Computed values

Task: estimate the LAK on r²SCAN geometries result for an In atom (bonded to 6 O; 2.63 Å from the defect) at interstitial H (charge +1; as a hydroxyl; nearest metals In at 2.4 Å, In at 2.6 Å, Ga at 2.9 Å, Ga at 3.0 Å and Zn at 3.2 Å) in InGaZnO4 (amorphous, low density, 5.24 g/cm³) (remark: such values missed their lab check, which had only other elements; a learned potential made the glass).
Answer: ¹¹⁵In quadrupole coupling C_Q (eQV_zz/h) -244 MHz